{"compound": "Mg2Ir3Ge2 (magnesium iridium germanide)", "space_group": "R-3m", "method": "r2SCAN", "iridium 5d density of states at the Fermi energy per eV per iridium atom": 0.52, "germanium 4s density of states at the Fermi energy per eV per germanium atom": 0.046, "germanium 4p density of states at the Fermi energy per eV per germanium atom": 0.36}